DFT results

Crystal  Space group  System  Functional  Result
BaPb2Ag3O6  C2/m  -  DFT-PBEsol  volume 15.7 A^3/atom
W2ReSSe5  Cm  +1.5% biaxial strain in the (001) plane  r2SCAN+rVV10  electronic density of states near the Fermi level (within about 0.2 eV) 0.483 states/eV per atom